When BaCaTi2O6 in P-6m2 is calculated with GGA-PBE, the calculated bandgap energy is 1.62 eV.